Calculated properties

compound & symmetry & functional & calculated lowest direct bandgap [eV] \\
\hline
Ba$_4$ZnGa$_{12}$Sn$_4$P$_6$ & #217 & HSE06 hybrid DFT & 1.09 \\